{"formula": "bare α-Al2O3(0001)", "case": "surface Al atom (bonded to 3 O, and to N of the adsorbate; 0.5 Å above the adsorbate-free surface's top heavy atom) beside the adsorbed product of the step Hf(NEtMe)4 → Hf(NEtMe)3* + NEtMe*, coverage 0.73 per nm²", "xc": "r²SCAN ΔSCF on r²SCAN+rVV10 geometries", "remark": "its lab check passed, but had no case like this; the product may have lower forms", "Al 2p3/2 BE shift from the substrate signal [eV]": -1.61, "initial-state contribution to the substrate-referenced aluminum 2p3/2 binding-energy shift [eV]": -1.84, "final-state (screening) contribution to the Al 2p3/2 binding energy shift from the substrate line [eV]": 0.23}